{"compound": "LaGaO3", "space_group": "Pm-3m", "method": "vdW-DF-C09", "remark": "doubtful", "harmonic average of the effective mass of holes over crystal directions [m0]": 0.940}
{"compound": "Nb2TaSiGe5", "space_group": "C2", "system": "+1.2% biaxial strain in the (001) plane", "method": "r²SCAN", "maximum first-shell bond length around niobium [Å]": 2.928, "strain component in the direction normal to (001) [%]": -0.387}